Calculated properties

| Compound | Case | Method | Remark | Result |
|---|---|---|---|---|
| Ru(0001)-(2×2) with 0.25 ML of O in hcp sites | surface Ru atom (bonded to H and 9 Ru; 1.2 Å below the adsorbate-free surface's top heavy atom) beside intact adsorbed butanal, θ = 0.99 nm⁻² | r2SCAN ΔSCF on r2SCAN+rVV10 geometries | its lab check passed, but had no case like this | ruthenium 3d5/2 electron binding energy below the Fermi level after calibration against a single experimental peak 279.57 eV; ruthenium 3d5/2 core-electron binding energy shift (ΔCEBE) from the same level in the substrate -0.43 eV; Ru 3d5/2 CLS in the initial-state approximation, relative to the substrate peak -0.38 eV; final-state contribution to the Ru 3d5/2 core-level shift relative to the substrate peak -0.05 eV |
| clean RuAl(110) | surface Ru atom (bonded to H, 6 Al and 4 Ru, and to Cl of the adsorbate; 0.1 Å above the adsorbate-free surface's top heavy atom) beside reacted HCl (split into Cl (on Al and Ru) and H (on Ru)), θ = 1.00 nm⁻² | r2SCAN ΔSCF on r2SCAN+rVV10 geometries | its lab check passed, but had no case like this; its calibration, in a metal, may not carry over; other products may be lower | ruthenium 3d5/2 electron binding energy below the Fermi level after calibration against a single experimental peak 278.79 eV |